compound & space group & system & method & remark & surface energy σ [J/m²] \\
\hline
C54 TiSi2 & Fddd & (001) surface, 4.3 Å film & PBE+rVV10L & doubtful: it includes the strain energy of another functional's geometry & 2.07 \\